TaPd₃ (P6₃/mmc, #194), (202̄1) surface plane by DFT-LDA -> surface formation energy 2.41 J/m2
Ti₂Ir₂Au₂Al (Immm, #71) by r²SCAN -> bulk elastic modulus 208 GPa